First-principles data

| Crystal | Symmetry | Functional | Remark | Bulk modulus [GPa] |
|---|---|---|---|---|
| La$_{6}$SiPb$_{2}$ | Amm2, no. 38 | SevenNet-l3i5 (machine-learned potential) | doubtful | 42 |
| ZrGe$_{2}$O$_{6}$ | P-31m, no. 162 | DFT-PBEsol | - | 225 |
| NaScTi$_{2}$O$_{6}$ | R3, no. 146 | SevenNet-l3i5+D3(BJ) (machine-learned potential) | - | 136 |
| MnFeSn | Pnma, no. 62 | DFT-PBEsol | - | 134 |
| Zr$_{10}$PdPt | C2/m, no. 12 | EAM (force field) | - | 113 |
| SrGeH$_{6}$ | R-3m, no. 166 | SOGGA | - | 44 |
| ZrMoSi | I4/mmm, no. 139 | DFT-PBEsol | - | 178 |
| CaBr2 | Pnma | DFT-PBEsol | - | 12 |
| NbZnGa | P6$_{3}$/mmc, no. 194 | PET-OMat-S (machine-learned potential) | - | 132 |
| MgAg$_{2}$F$_{12}$ | P-4m2, no. 115 | SevenNet-l3i5+D3(BJ) (machine-learned potential) | doubtful: it relaxed to a cell whose proportions differ from the given one's by over 8% | 14 |
| HfNbSe$_{4}$ | P-3m1, no. 164 | r²SCAN+rVV10 | - | 39 |
| BaSrScFeO6 | F-43m | DFT-PBEsol | not the ground state | 163 |